Computed values

Within r2SCAN, ZrO2:Ba (Pca2₁, 3.12% cation-site substitution, 1.56% of O sites vacant for charge balance) ((111) film at -2% biaxial strain, one quasi-random Zr31BaO63 cell, uniform polarization reversal with oxygen crossing the cation planes, through Pbcm) (remark: not checked against measurements) is found to have a switching barrier Eb of 120.0 meV per formula unit, an energy difference between the reversed and initial states at fixed dopant positions of -5.0 meV per formula unit and a spontaneous polarisation along c, taken as half the switched charge of 62.4 μC/cm2.
Cl at an interstitial site in amorphous In-Ga oxide (In:Ga = 1:1 at. ratio) (at a site where it rests at charge -1 as a chloride ion, with Cl bonded to Ga at 2.40 Å, Ga at 2.57 Å, In at 2.60 Å, Fermi level at the conduction band minimum, against ½Cl2) was studied in HSE06 (relaxed in HSE06) (remark: a learned potential made the glass; not checked against measurements; one site in one model), where its E^f (q = -1) equals -0.58 eV.
Within DD-PBE0, nitrogen substituting for oxygen in amorphous indium zinc oxide with In:Zn = 1:5 (at an O site originally bonded to Zn at 1.96 Å, Zn at 1.99 Å, Zn at 2.01 Å, Zn at 2.09 Å, Fermi level at the conduction band minimum, against ½N2 and ½O2) (remark: a learned potential made the glass; not checked against measurements, and a related check on crystals missed; a single hole may be bound too weakly; one site in one model) is found to have an E^f (q = 0) of 4.61 eV.
Tetrakis(tert-butoxo)hafnium adsorbed on a full inhibitor layer of ethanol (bound by EtOH → C2H5O* + ½ H2; 4.7 per nm²) on clean Cu(111) (1.48 nm² cell) was studied in optB88-vdW//r²SCAN+rVV10 (remark: not checked against measurements; the inhibitors move aside, over an unknown barrier), where its ΔE_ads for the molecularly adsorbed state (negative = stable) equals -1.24 eV.
Within LAK on r²SCAN geometries, a Zn atom (neighbours O at 1.97, 1.99 and 2.00 Å; H at 1.63 Å; nearest metal Zn at 2.71 Å; 1.63 Å from the defect) at an O vacancy holding two H (charge +1; as two H on metals; the missing O was bonded to 1 Ga and 3 Zn; nearest metals Zn at 1.8 Å, Zn at 1.9 Å, Zn at 2.6 Å, Ga at 3.1 Å and In at 3.4 Å) in amorphous InGaZnO4 (remark: a learned potential made the glass; the structure isn't a minimum in HSE06; this form is never the stable one in HSE06) is found to have an integrated s spin density within the atom's PAW sphere of 0.008 electrons, a spin-up minus spin-down p occupancy of the atom's PAW sphere of 0.013 electrons and a d-orbital spin population in the atom's PAW sphere of 0.005 electrons.
An O atom (bonded to 2 In and 2 Zn; 3.11 Å from the defect) at interstitial H (charge +1; as a hydroxyl; nearest metals Zn at 2.5 Å, Zn at 2.6 Å, In at 2.8 Å, Zn at 2.8 Å and Zn at 2.9 Å) in amorphous InGaZnO_x (In/Ga/Zn molar ratio 1/1/2) was studied in LAK on r²SCAN geometries (remark: such values missed their lab check; a learned potential made the glass), where its electric quadrupole coupling constant C_Q of the O-17 nucleus equals -2.31 MHz.
vacant N site near the junction of Si4O5N2 with the (001) surface of Si (0.6 Å into the Si from interface 1, at a site bonded to 3 Si) was studied in TASK (remark: one site in one model; the carrier is trapped on other atoms nearby; the same calculation in HSE06 missed its lab check), where its effective U for charge state 0 equals 0.38 eV.
The reaction [C2H3O2]* + Hf(MeCp)2Me2 → Me* + [C2H3O2]Hf(MeCp)2Me (Hf(MeCp)2Me2 = dimethylbis(methylcyclopentadienyl)hafnium) at a full inhibitor layer of acetic acid (bound by AcOH + OH* → C2H3O2* + H2O; 3.4 per nm²), less one molecule per cell, on a-SiO2 with a surface OH coverage of 4.1 per nm² (1.45 nm² cell) was studied in ωB97M-V//r²SCAN+rVV10 (remark: not checked against measurements; one patch of a glass that a learned potential made; the slab has a lower form), where its reaction energy to the adsorbed products, relative to the separated reactants equals -1.72 eV and its net reaction energy with reactants and products at infinite separation equals -0.63 eV.
A Ti_i center in monoclinic HfO2 (charge +3, spin 1/2, about C1 symmetry, nucleus: O with 1 Ti at 2.15 Å and 4 Hf at 2.20 to 2.44 Å, 2.15 Å from the atom with the most spin) was studied in r²SCAN on HSE06 geometries, where its ¹⁷O nuclear quadrupole coupling e²Qq/h equals -2.51 MHz and its Voronoi spin population of the atom equals 0.030 electrons.
Within harmonic transition-state theory on rev-vdW-DF2, the reaction of adsorbed Si3H8 with adsorbed Br to form adsorbed SiH3SiH2SiH2 and adsorbed HBr on the Si-terminated (110) facet of Mo3Si (remark: this method missed its lab check on barriers; an adsorbate has partly split) is found to have a lg(k_rev/s⁻¹) at 300 °C, site-normalised, unit coverages of 10.8.
CH3CH(CH3)CH2CH(CH3)CH3 adsorbed on Ru(10-11) was studied in r²SCAN+rVV10//rev-vdW-DF2 (remark: the same calculation in rev-vdW-DF2 missed its lab check on binding energies), where its free energy of adsorption with harmonic vibrational contributions at 200 °C and 10 Pa equals 0.16 eV, its free energy of adsorption with harmonic vibrational contributions at 300 °C and 10 Pa equals 0.42 eV and its free energy of adsorption with harmonic vibrational contributions at 400 °C and 10 Pa equals 0.67 eV.
Within r²SCAN on HSE06 geometries, a vacancy of Al in θ-Al2O3 [C2/m] (charge +2, spin 3/2, on the Al site with 4 O at a mean 1.77 Å, about C1 symmetry, nucleus: Al with 6 O at 1.78 to 2.10 Å, part of the defect, 3.49 Å from the atom with the most spin) (remark: a lower, rearranged state exists; the state is in doubt; the ground state is unsure; the isotropic part lacks core polarization) is found to have an a_iso(²⁷Al) of -9.62 MHz and an axial part b of the aluminum-27 hyperfine interaction (A∥ = A_iso + 2b) of 0.38 MHz.
Within r2SCAN, a Cl_i center in GaN (in the lowest form on its migration path) (remark: a rival form or path lies close; not checked against measurements) is found to have a relaxation volume in charge state +1 with the Fermi level at the valence band maximum of 19.0 Å³ and a relaxation volume (charge state +1, electron reservoir at the CBM) of 24.7 Å³.
the reaction Ni(Me-amd)2* → Ni(CH3NC(CH2)NCH3)(Me-amd)* + H* on Si-terminated NiSi2(111) (Me-amd: N,N'-dimethylacetamidinate) was studied in RPBE//rev-vdW-DF2 (remark: this method puts whole depositions too far uphill), where its ΔrE for separately adsorbed species equals 0.32 eV.
F at an interstitial site in amorphous In-Zn oxide (In:Zn = 1:2 at. ratio) (mean over sites, Fermi level at the conduction band minimum, against ½F2) was studied in HSE06 (remark: a learned potential made the glass; not checked against measurements), where its E^f (q = -1) equals -2.90 eV.
Within transition-state theory on r²SCAN+rVV10, H2 adsorbed on amorphous Si3N4 with 4.3 NH2 and 4.3 NH per nm², carrying the product of N-H* + Mo(NMe2)4 → N-Mo(NMe2)3* + HNMe2 (1.16 nm² cell, gas at 10 Pa) (remark: not checked against measurements; one patch of a glass that a learned potential made; the reference surface relaxed to a lower form; the slab has a lower form) is found to have a log₁₀ of the equilibrium fractional surface coverage of the undissociated molecule at 250 °C, reactions excluded of -10.3.